CH$_{2}$CCCCH$_{2}$_ads → CH$_{2}$CC_ads + CH$_{2}$C_ads step on the Ru/Si-terminated surface of CsCl-type RuSi(110) by rev-vdW-DF2 (remark: not checked against measurements) -> reaction energy with each species adsorbed separately -0.22 eV
tungsten (space group Im$\bar{3}$m, No. 229), free-standing [110] nanowire (d = 0.8 nm), 14 atoms per period by RPBE on rescaled r²SCAN geometries (remark: functionals differ widely on its moments) -> largest local magnetic moment on any atom 0.00 Bohr magnetons
pair of neutral Re and Pb atoms in vacuum, for the lowest-energy unrestricted determinant found by scalar-relativistic r²SCAN -> mean-square total spin ⟨S²⟩ at a distance of 1 Å 0.75, mean-square total spin ⟨S²⟩ at a distance of 1.1 Å 0.75, mean-square total spin ⟨S²⟩ at a distance of 1.2 Å 0.76, mean-square total spin ⟨S²⟩ at a distance of 1.3 Å 0.76, mean-square total spin ⟨S²⟩ at a distance of 1.4 Å 0.79, mean-square total spin ⟨S²⟩ at a distance of 1.5 Å 0.83
iridium monosilicide (space group Pnma, No. 62), one C atom captured by the Si monovacancy, C coordination: 4 Ir, incl. E$_{f}$(V_Si) vs. elemental Si, C source: CH$_{4}$, H$_{2}$ released by RPBE on rescaled r²SCAN geometries (remark: not checked against measurements) -> solution energy without ZPE correction 5.34 eV, zero-point-corrected dissolution energy (zero-point term from r²SCAN) 4.78 eV
amorphous indium gallium zinc oxide with an atomic ratio of In:Ga:Zn = 1:3:2, Ga atom (bonded to 4 O; 3.27 Å from the defect) at interstitial H (charge +1; as a hydroxyl; nearest metals Ga at 2.5 Å, In at 2.6 Å, Zn at 2.7 Å, Ga at 2.9 Å and Ga at 3.3 Å) by r2SCAN (remark: not checked against measurements; a learned potential made the glass; without the cell's charged background, about 0.2 eV higher per unit of positive charge; with the core hole its sign may differ) -> Ga 1s binding energy shift in the initial-state approximation, relative to the Ga mean in the pristine film -0.20 eV, initial-state gallium 1s core-electron binding energy minus that of the same atom without the defect 0.05 eV
PtAl (space group P2$_{1}$3, No. 198), free-standing [110] nanowire (d = 0.61 nm), Al$_{7}$Pt$_{7}$ per period, 14 atoms in total by PBEsol + non-self-consistent spin-orbit coupling on rescaled r²SCAN geometries (remark: partly reconstructed from the ideal cut) -> Fermi-level DOS per atom 0.418 states/(eV atom)
monoclinic hafnia, Cu atom occupying a Hf lattice site, spin magnetic moments of 2 and 1 μB in charge states -1 and -2, respectively, metastable in charge state -2 by HISS (remark: the spin is unsure; such values missed their lab check) -> E$_{rel}$ (q = -1, from the q = -2 geometry) 1.02 eV, dimensionless Huang–Rhys coupling constant S for the defect relaxing in charge state -1 from its charge -2 geometry 23, effective harmonic phonon energy of the q = -1 potential energy curve in the -1/-2 configuration coordinate diagram 38 meV, E$_{rel}$ (q = -2, from the q = -1 geometry) 1.08 eV, dimensionless Huang–Rhys coupling constant S for the defect relaxing in charge state -2 from its charge -1 geometry 25, effective harmonic phonon energy of the q = -2 potential energy curve in the -1/-2 configuration coordinate diagram 37 meV
Ga_Zn at the 180° (10$\bar{1}$0) domain wall in wurtzite ZnO, zigzag inversion domain boundary (IDB*), charge state q = +1, one defect per 101 Å² of wall, planar wall motion by r²SCAN+rVV10 (remark: not checked against measurements) -> activation energy for motion of an equal area of pristine domain wall 1.500 eV
the gas-phase ion-pair formation e⁻ + SiEtF2 → SiF2⁻ + C2H5⁺ + e⁻ by ωB97M-V//ωB97X-D3(BJ) (remark: not checked against measurements) -> thermodynamic energy threshold E$_{thr}$ at 0 K 9.25 eV
gaseous Si(OMe)4, name: tetramethoxysilane by binary-encounter-Bethe (BEB) theory on Hartree-Fock orbitals with an ωB97M-V threshold (remark: not checked against measurements) -> maximum total electron ionization cross section σ$_{max}$ 19.1 Å², electron energy at the ionization cross section maximum 86 eV
adsorbed layer of Cl atoms on Mo(111), periodic surface cell of 1.2 square nanometres by r²SCAN+rVV10//rev-vdW-DF2 (remark: the surface itself rearranges) -> E$_{form}$ per adsorbate (mean, 11.6 nm⁻², Cl$_{2}$(g) reference) -2.58 eV, E$_{form}$ per adsorbate (mean, 12.5 nm⁻², Cl$_{2}$(g) reference) -2.44 eV, E$_{form}$ per adsorbate (mean, 13.3 nm⁻², Cl$_{2}$(g) reference) -2.27 eV, E$_{form}$ per adsorbate (mean, 15.0 nm⁻², Cl$_{2}$(g) reference) -1.99 eV
Hf(MeCp)2Me(OMe) adsorbed on TiN(111), with a full layer of O in the places of the next N, and H on one O in three, molecular adsorption, coverage 0.62 nm⁻² by r²SCAN+rVV10 (remark: an idealized termination) -> E$_{def}$,surf 0.08 eV, E$_{def}$(adsorbate) 0.17 eV, E$_{int}$ between the deformed adsorbate and surface -1.53 eV, non-local dispersion part of the adsorption energy -0.77 eV
amorphous Al$_{2}$O$_{3}$ capacitor with Mo(110) electrodes and 6.2 excess O atoms per nm², Mo atom (bonded to 14 Mo at 2.68 to 3.24 Å; 4.4 Å into the electrode from the electrode's outer plane) in a stack by r2SCAN (remark: one small model of the interface; the stack has a lower, rebuilt form) -> q$_{Bader}$(Mo) in the ground state 0.02 e
the reaction SiH2Cl* → SiHCl* + H* on Mo/Si-terminated tetragonal MoSi2(110) by harmonic transition-state theory on r²SCAN+rVV10//rev-vdW-DF2 (remark: the same calculation in rev-vdW-DF2 missed its lab check on barriers) -> log10(k$_{f}$/s⁻¹) at 200 °C 10.9, log10(k$_{f}$/s⁻¹) at 300 °C 11.3, log10(k$_{f}$/s⁻¹) at 400 °C 11.6, log₁₀(k_−1/s⁻¹), reverse step, per site with θ = 1 for each reacting adsorbate, T = 300 °C 8.9
4H-silicon carbide, O in an interstitial position paired with an As atom occupying a Si lattice site, most favourable atomic arrangement for each defect charge by HSE06 (remark: not checked against measurements) -> change in charged-state formation energy at E$_{F}$ = VBM, q = +1, hydrostatic ΔV/V = -1.5% 261 meV, change in charged-state formation energy at E$_{F}$ = VBM, q = +1, hydrostatic ΔV/V = +1.5% -253 meV, formation enthalpy change of the defect in charge state +1 with -2% equibiaxial strain in the (001) plane, Fermi energy at the valence-band edge 261 meV, formation enthalpy change of the defect in charge state +1 with +2% equibiaxial strain in the (001) plane, Fermi energy at the valence-band edge -104 meV, formation enthalpy change of the defect in charge state +1 with uniaxial loading along [100] to -1% strain, preferred orientation, Fermi energy at the valence-band edge 72 meV, formation enthalpy change of the defect in charge state +1 with uniaxial loading along [100] to +1% strain, preferred orientation, Fermi energy at the valence-band edge -19 meV
bare Co(0001), acetic acid adsorbed, 0.84 nm² cell by RPBE//r²SCAN+rVV10 (remark: not checked against measurements) -> E$_{ads}$ of the molecule (negative = bound) -0.08 eV